Compound	Case	Theory	Remark	Initial-state O 1s core-level shift (CLS) from the mean O binding energy in the defect-free film [eV]	Defect-induced initial-state shift in the O 1s binding energy of the same atom [eV]
amorphous InGaZnO4	O atom (bonded to 1 In, 1 Ga and 2 Zn; 3.93 Å from the defect) at an O vacancy (charge 0; the missing O was bonded to 1 In and 2 Ga; nearest metals Ga at 1.9 Å, In at 2.2 Å, Ga at 3.0 Å, In at 3.0 Å and Zn at 3.5 Å)	r2SCAN meta-GGA	not checked against measurements; a learned potential made the glass; includes a lasting rearrangement of the glass; with the core hole its sign may differ	0.55	0.01